Computed values

We ran r2SCAN on AlLaSrO4 (I4mm) and found that its shear modulus G is 90 GPa and its Young's modulus E is 228 GPa. When ZnHf2B2 (P-6m2) is calculated with r2SCAN, the shear modulus G is 56 GPa and the Young's modulus E is 150 GPa. When TaErO4 (C2/c) is calculated with r2SCAN, the shear modulus G is 80 GPa and the Young's modulus E is 209 GPa. When Li3MgAg6 (P21/m) is calculated with r2SCAN, the shear modulus G is 17 GPa and the Young's modulus E is 46 GPa. When Ni5Fe4 (P4/mmm) is calculated with r2SCAN, the shear modulus G is 90 GPa and the Young's modulus E is 234 GPa. We ran r2SCAN on Ta3LiO8 (P2_1/c) and found that its shear modulus G is 71 GPa and its Young's modulus E is 178 GPa. We ran r2SCAN+U on FeO (C2/c) and found that its shear modulus G is 62 GPa and its Young's modulus E is 166 GPa. In the lab, FeO (cubic, Fm-3m) shows a shear modulus of 46.8 GPa (single crystal, isotropic average from single-crystal constants, nonstoichiometric wüstite, zero-pressure value of linear fit, GHz ultrasonic interferometry). We ran r2SCAN+rVV10 on In2SbTe (I4_1/amd) and found that its shear modulus G is 30 GPa and its Young's modulus E is 77 GPa. When InSc (P4/mmm) is calculated with r2SCAN, the shear modulus G is 39 GPa and the Young's modulus E is 100 GPa. When HfAsSe (Immm) is calculated with r2SCAN+rVV10, the shear modulus G is 76 GPa and the Young's modulus E is 186 GPa. We ran r2SCAN on Zr3ON (C2/m) and found that its shear modulus G is 87 GPa and its Young's modulus E is 225 GPa. When In4Se3S2 (P3m1) is calculated with r2SCAN+rVV10, the shear modulus G is 16 GPa and the Young's modulus E is 42 GPa. We ran r2SCAN on Al9Co8Ti13 (R3m) and found that its shear modulus G is 102 GPa and its Young's modulus E is 251 GPa. When Sr24Hf6O35Te (P1) is calculated with r2SCAN, the shear modulus G is 42 GPa and the Young's modulus E is 107 GPa. When Bi8Ni8TiPr7 (F-43m) is calculated with r2SCAN, the shear modulus G is 42 GPa and the Young's modulus E is 108 GPa. We ran r2SCAN on Ho5S7 (C2/m) and found that its shear modulus G is 44 GPa and its Young's modulus E is 112 GPa. We ran r2SCAN on Cu2NaS2 (P-3m1) and found that its shear modulus G is 25 GPa and its Young's modulus E is 66 GPa. We ran r2SCAN+rVV10 on Sn8Zn7CuAg16Te8S24 (Cm) and found that its shear modulus G is 16 GPa and its Young's modulus E is 45 GPa. When Ir2Fe3 (C2/m) is calculated with r2SCAN, the shear modulus G is 106 GPa and the Young's modulus E is 274 GPa. When Mn2Zr (R-3m) is calculated with r2SCAN, the shear modulus G is 79 GPa and the Young's modulus E is 175 GPa. When CaSrGe (P4/nmm) is calculated with r2SCAN, the shear modulus G is 22 GPa and the Young's modulus E is 55 GPa. When ReYB4 (Pbam) is calculated with r2SCAN+rVV10, the shear modulus G is 207 GPa and the Young's modulus E is 482 GPa. When herzenbergite (SnS) is calculated with r2SCAN+rVV10, the shear modulus G is 22 GPa and the Young's modulus E is 54 GPa. In experiments on it, the shear modulus is 14.5 GPa (ultrasonic pulse echo) and the Young's modulus is 39.6 GPa (ultrasonic pulse echo). We ran r2SCAN on AlScY (P6_3/mmc) and found that its shear modulus G is 46 GPa and its Young's modulus E is 111 GPa. When CdCu2SiO4 (Pc) is calculated with r2SCAN, the shear modulus G is 30 GPa and the Young's modulus E is 82 GPa. We ran r2SCAN+D4 on Nd3N2SeBr (Pnma) and found that its shear modulus G is 18 GPa and its Young's modulus E is 48 GPa. When PdRh2Se4 (Fd-3m) is calculated with r2SCAN+rVV10, the shear modulus G is 23 GPa and the Young's modulus E is 64 GPa. We ran r2SCAN on Ba4MgAg3 (Pmm2) and found that its shear modulus G is 8 GPa and its Young's modulus E is 22 GPa. When Ga16In15RuSb32 (C2) is calculated with r2SCAN+rVV10, the shear modulus G is 24 GPa and the Young's modulus E is 62 GPa. We ran r2SCAN on Zr3Th2Ge4 (Pnma) and found that its shear modulus G is 70 GPa and its Young's modulus E is 175 GPa. When Mg2AgF5 (Cmcm) is calculated with r2SCAN, the shear modulus G is 30 GPa and the Young's modulus E is 80 GPa. We ran r2SCAN on Sn2GeO6 (P4_2/mnm) and found that its shear modulus G is 111 GPa and its Young's modulus E is 285 GPa.